First-principles data

According to DFT (r2SCAN), K2(NO2)(NO3) in Pmn21 has a depth of the in-gap state of the self-trapped hole of 3.19 eV and an energy gain upon hole self-trapping of 1.56 eV.

According to DFT (r2SCAN), LiCo2Ni2 intermetallic in I4/mmm, #139 has a density of 7.27 g/cc, an energy relative to competing phases of 83 meV per atom, a cohesion energy of 4.00 eV per atom and a Fermi-level density of states of 0.85 per eV per atom.

According to r²SCAN+rVV10, Bi2Hg3OF10 in P1, #1 has an atomic volume of 14.1 Å^3/atom.

According to DFT (r2SCAN), RbHf7N8 in P-6m2 has a magnetic moment per atom of 0.00 μB per atom.

According to r²SCAN+rVV10, CsRu4GaAl2Ge in P4/nmm, #129 has an atomic volume of 17.8 Å^3/atom.

According to DFT (r2SCAN), Sr8Al12SbO24I in P-43m, #215 has an E_form of -3.19 eV per atom.

According to DFT (r2SCAN), rubidium copper zirconium sulfide (RbCuZrS3) in P21/m, #11 has an E_form of -1.48 eV per atom.

At the r²SCANh level, Mg6Ge9N16 in P1, #1 shows a theoretical minimum direct energy gap of 2.95 eV, a density of 4.63 g/cc and an energy relative to competing phases of 50 meV per atom.

At the r²SCANh level, lead yttrium aluminum nitride (PbY5Al12N18) in Pm, #6 (no spin) shows a density of 4.57 g/cc.

According to DFT (r2SCAN), the (31-1) surface of Pd5Tl3 in C2/c has a work function φ of 4.21 eV.

At the DFT (r2SCAN) level, a (201)-oriented surface of nickel iridium silicide (NiIr3Si2) in P-4m2, #115 (no spin) shows a specific surface energy of 2.27 J/m2.

According to r²SCAN+rVV10, thallium dysprosium sulfide (TlDyS2) in R-3m, #166 has a G-modulus of 31 GPa and an E of 77 GPa.

At the HSE06+D3 level, MgAl4ON4 in R3m, #160 shows a magnetic moment per atom of 0.00 μB per atom.

At the r²SCAN+rVV10 level, Rb2WO(O2)F4 in Cmc21, #36 shows a theoretical E_gap of 3.72 eV.

At the DD-r²SCANH with spin-orbit coupling level, rubidium sodium copper phosphide (RbNa2Cu3P2) in R-3m, #166 shows a theoretical E_gap of 1.24 eV.

According to hybrid DFT (HSE06), rubidium yttrium hafnium oxide (RbYHf2O6) in P21/m, #11 has a theoretical E_gap of 5.86 eV.